Simulation summary

Mo7S13 in Pmn21 | r2SCAN+D4 | fractional area of the dominant set of symmetry-equivalent faces on the Wulff polyhedron 80 %
RbHf₄N₅ in R-3m, rhombohedral | r²SCAN | fractional area of the dominant set of symmetry-equivalent faces on the Wulff polyhedron 67 % | elongation of the equilibrium morphology 1 | Wulff crystal sphericity 0.60